Simulation summary

In-Zn-O in the amorphous phase (In:Zn at. ratio 1:1), Zn atom (bonded to 4 O; 3.37 Å from the defect) at an O vacancy holding one H (charge +1; as H on metal; the missing O was bonded to 1 In and 2 Zn; nearest metals Zn at 1.7 Å, Zn at 1.9 Å, In at 2.2 Å, Zn at 3.3 Å and Zn at 3.5 Å) | r²SCAN (remark: not checked against measurements; a learned potential made the glass; without the cell's charged background, about 0.2 eV higher per unit of positive charge; with the core hole its sign may differ) | initial-state Zn 1s binding-energy shift (relative to its element's mean in the defect-free film): -0.03 eV | initial-state Zn 1s binding-energy shift (relative to the same atom without the defect): 0.00 eV
In-Zn-O in the amorphous phase (In:Zn at. ratio 1:5), Zn atom (bonded to 4 O; 2.49 Å from the defect) at interstitial H (charge -1; as a hydroxyl; nearest metals Zn at 2.5 Å, Zn at 2.5 Å, Zn at 2.6 Å, Zn at 2.7 Å and In at 2.9 Å) | r²SCAN (remark: not checked against measurements; a learned potential made the glass; it may ionize in a larger cell; metals trap two of the electrons, and in HSE06 such forms are almost never as stable as charge +1; includes a lasting rearrangement of the glass; without the cell's charged background, about 0.2 eV higher per unit of positive charge; with the core hole its sign may differ) | initial-state Zn 1s binding-energy shift (relative to its element's mean in the defect-free film): 0.14 eV | initial-state Zn 1s binding-energy shift (relative to the same atom without the defect): 0.04 eV
amorphous In-Ga-Zn-O (In:Ga:Zn = 1:3:6), Zn atom (bonded to 4 O; 3.63 Å from the defect) at interstitial H (charge -1; as a hydroxyl; nearest metals Zn at 2.4 Å, Ga at 2.4 Å, Zn at 2.5 Å, Zn at 2.6 Å and Ga at 2.6 Å) | r²SCAN (remark: not checked against measurements; a learned potential made the glass; metals trap two of the electrons, and in HSE06 such forms are almost never as stable as charge +1; includes a lasting rearrangement of the glass; without the cell's charged background, about 0.2 eV higher per unit of positive charge; with the core hole its sign may differ) | initial-state Zn 1s binding-energy shift (relative to its element's mean in the defect-free film): 0.02 eV | initial-state Zn 1s binding-energy shift (relative to the same atom without the defect): -0.06 eV
Ga-Zn-O in the amorphous phase (Ga:Zn at. ratio 2:1), Zn atom (bonded to 4 O; 2.99 Å from the defect) at interstitial H (charge +1; as a hydroxyl; nearest metals Ga at 2.3 Å, Zn at 2.4 Å, Ga at 2.5 Å, Ga at 2.5 Å and Zn at 2.6 Å) | r²SCAN (remark: not checked against measurements; a learned potential made the glass; without the cell's charged background, about 0.2 eV higher per unit of positive charge; with the core hole its sign may differ) | initial-state Zn 1s binding-energy shift (relative to its element's mean in the defect-free film): 0.07 eV | initial-state Zn 1s binding-energy shift (relative to the same atom without the defect): 0.25 eV
amorphous Ga-Zn oxide (Ga:Zn = 1:2), Zn atom (bonded to 4 O; 2.72 Å from the defect) at an O vacancy (charge 0; the missing O was bonded to 1 Ga and 3 Zn; nearest metals Zn at 1.4 Å, Ga at 1.7 Å, Zn at 2.5 Å, Zn at 2.7 Å and Zn at 2.8 Å) | r²SCAN (remark: not checked against measurements; a learned potential made the glass; with the core hole its sign may differ) | initial-state Zn 1s binding-energy shift (relative to its element's mean in the defect-free film): 0.38 eV | initial-state Zn 1s binding-energy shift (relative to the same atom without the defect): 0.49 eV
In-Zn-O in the amorphous phase (In:Zn at. ratio 1:3), Zn atom (bonded to 4 O; 2.58 Å from the defect) at interstitial H (charge -1; as H on metal; nearest metals In at 1.8 Å, Zn at 2.5 Å, Zn at 2.6 Å, Zn at 2.7 Å and Zn at 3.2 Å) | r²SCAN (remark: not checked against measurements; a learned potential made the glass; usually not the lowest form at this charge; without the cell's charged background, about 0.2 eV higher per unit of positive charge; with the core hole its sign may differ) | initial-state Zn 1s binding-energy shift (relative to its element's mean in the defect-free film): -0.33 eV | initial-state Zn 1s binding-energy shift (relative to the same atom without the defect): -0.10 eV
In-Zn-O in the amorphous phase (In:Zn at. ratio 2:1), Zn atom (bonded to 3 O; to 4 O without the defect; 1.99 Å from the defect) at an O vacancy with one H 2.8 Å away (charge -1; as H on metal; the missing O was bonded to 3 In; the metals nearest to the vacant site are In at 1.4 Å, Zn at 2.0 Å, Zn at 2.4 Å, In at 2.5 Å and Zn at 3.2 Å) | r²SCAN (remark: not checked against measurements; a learned potential made the glass; the structure isn't a minimum in HSE06; it may ionize in a larger cell; metals trap two of the electrons, and in HSE06 such forms are almost never as stable as charge +1; without the cell's charged background, about 0.2 eV higher per unit of positive charge; with the core hole its sign may differ) | initial-state Zn 1s binding-energy shift (relative to its element's mean in the defect-free film): 0.64 eV | initial-state Zn 1s binding-energy shift (relative to the same atom without the defect): 0.76 eV
amorphous In-Ga-Zn-O (In:Ga:Zn = 2:1:3), Zn atom (bonded to 4 O; 2.48 Å from the defect) at an O vacancy holding two H (charge +2; as one H on metal and a hydroxyl; the missing O was bonded to 3 In and 1 Zn; nearest metals In at 2.0 Å, Zn at 2.3 Å, In at 2.4 Å, In at 2.8 Å and Zn at 2.8 Å) | r²SCAN (remark: not checked against measurements; a learned potential made the glass; without the cell's charged background, about 0.2 eV higher per unit of positive charge; with the core hole its sign may differ) | initial-state Zn 1s binding-energy shift (relative to its element's mean in the defect-free film): 0.08 eV | initial-state Zn 1s binding-energy shift (relative to the same atom without the defect): 0.26 eV